{"compound": "rhombohedral Cu3KRb2P2", "space_group": "R-3m", "method": "HSE06", "bulk elastic modulus [GPa]": 26}
{"compound": "RhAl2", "space_group": "Fm-3m", "method": "MACE-MPA-0 (machine-learned potential)", "bulk elastic modulus [GPa]": 118}